{"formula": "orthorhombic In4P2AsSb", "sg": "No. 25", "xc": "BLYP", "volume [Å³/atom]": 31.5}